Computed values

At the DFT (LDA) level, hafnium germanate (Cmmm, no. 65) shows a transverse sound velocity vt of the polycrystalline aggregate of 3.858 km/s and a ΘD (elastic) of 580.9 K.